compound	case	method	remark	ΔE of dissociation at 0 K [eV]
gas-phase dissociation Pt(CO)2(PMe3)⁻ → Pt(CO)2⁻ + PMe3	-	ωB97M-V//ωB97X-D3(BJ)	not checked against measurements	1.01
gas-phase dissociation ZrCl3(dmae)⁺ (rearranged) → ZrCl3 + dmae⁺ (rearranged)	dmae: 2-dimethylaminoethoxo	ωB97M-V//ωB97X-D3(BJ)	not checked against measurements	1.87
the gas-phase dissociation YCl3(PMe3)⁻ → YCl2(PMe3) + Cl⁻	-	ωB97M-V//ωB97X-D3(BJ)	not checked against measurements	2.80
gas-phase dissociation Al(OH)(Me-amd)2⁺ → Al(OH)(Me-amd)⁺ + Me-amd	Me-amd: N,N'-dimethylacetamidinato	ωB97M-V//ωB97X-D3(BJ)	not checked against measurements	2.83
the gas-phase dissociation LaCl2(OEt)⁺ → LaCl2 + OEt⁺ (rearranged)	-	ωB97M-V//ωB97X-D3(BJ)	not checked against measurements	2.10
gas-phase dissociation AsH(OiPr)2⁻ → AsH(OiPr) + OiPr⁻	-	ωB97M-V//ωB97X-D3(BJ)	not checked against measurements	1.49
gas-phase dissociation SiMe2(NiPr2)⁺ → SiMe2 + NiPr2⁺ (rearranged)	-	ωB97M-V//ωB97X-D3(BJ)	not checked against measurements	2.17
the gas-phase dissociation In(NMe2)2⁺ → In(NMe2) + NMe2⁺ (rearranged)	-	ωB97M-V//ωB97X-D3(BJ)	not checked against measurements; a ground state's spin is unsure	-0.03